Computed values

PBEsol gives Al2 Si2 Sr3 (Immm) a formation energy of -0.42 eV/atom.

r²SCAN predicts that B1 Fe5 Si2 (I4/mcm) has a chroma C* of 4, a lightness L* of 77.6, a redness a* of 0.00, a yellowness b* of 4, a least plasma energy over polarisations of 1.26 eV and a ratio of the second-greatest to the greatest of the three principal plasma energies of 0.95.

r2SCAN+rVV10 gives the (001) surface of Sr3Ge2O7 (I4/mmm) a surface energy of 0.83 J/m2.

r2SCAN with the gap of HSE06, with independent particles predicts that O8 Si1 Zr3 (I-42m) has a highest principal long-wave refractive index of 2.07 and an energy of the single oscillator that stands for its dispersion of 10.3 eV.